Calculated properties

Ta(CH3O)(NH2)* + H* → Ta(NH2)* + CH3OH* on the N-terminated ε-TaN(10-11) surface
functional: optB88-vdW//rev-vdW-DF2
remark: the same calculation in rev-vdW-DF2 missed its lab check; the saddle is only one stage's, and another may be higher; DFT didn't follow the whole path
E_a relative to separately adsorbed reactants: 3.04 eV

conversion of adsorbed NH3 and adsorbed bromine into adsorbed NH2 and adsorbed HBr on W(110)
functional: rev-vdW-DF2
remark: this method missed its lab check; a lower path, on which other bonds change too, may exist
E_a relative to separately adsorbed reactants: 1.85 eV